First-principles data

When Ga3NAs2 (P3m1) (+2.4% biaxial strain in the (10-10) plane) is calculated with HSE06 hybrid DFT, the cell volume per atom is 19.4 Å³/atom. We ran DFT (PBEsol) on AgCuC2 (C2/m) and found that its cell volume per atom is 11.3 Å³/atom. When BaSrZnGe (R3m) is calculated with DFT (PBEsol), the density of states N(E) averaged over approximately EF ± 0.2 eV is 0.515 states/eV per atom, the ⟨vF⟩ is 2.591 10⁵ m/s, the GH is 14.46 GPa, the Young's modulus (Voigt–Reuss–Hill average) is 36.30 GPa, the elastic constant C11 is 71.58 GPa and the elastic constant C12 is 12.72 GPa. When LaPtGe3 (I4mm) is calculated with WC, the density of states N(E) averaged over approximately EF ± 0.2 eV is 0.284 states/eV per atom. When ScPt2Sn (P4/mmm) is calculated with DFT (PBEsol), the lowest optical-branch frequency at the BZ center (negative for an imaginary mode) is -34.42 cm-1. We ran DFT (PBEsol) on ordered Cs0.5Na0.5InBr2 (P2/m) and found that its ΔEf is -1.18 eV atom⁻¹. We ran r2SCAN meta-GGA on AsGaO2S (P4mm) and found that its cell volume per atom is 14.3 Å³/atom. We ran r2SCAN meta-GGA on FePdCu2 (P4mm) and found that its cell volume per atom is 12.6 Å³/atom. When LiTaTe2 (P6_3/mmc) is calculated with LAK, the ΔEf is -0.50 eV atom⁻¹. We ran r2SCAN meta-GGA on MgV2S4O2 (Cm) and found that its average O nearest-neighbor distance is 1.763 Å and its average S nearest-neighbor distance is 2.116 Å. When BaGe2O5 (P-1) is calculated with r2SCAN meta-GGA, the density is 6.052 g/cm³, the average distance from each atom to its closest neighbor is 1.897 Å, the cell length a is 5.658 Å, the unit-cell edge length b is 5.717 Å, the cell parameter along the c axis is 7.062 Å and the mean Ba–neighbor distance (8 nearest neighbors) is 2.712 Å. We ran r2SCAN meta-GGA on SrCu2Si (P63/mmc) and found that its resistivity ρ at 300 K is 15.1 micro-ohm cm.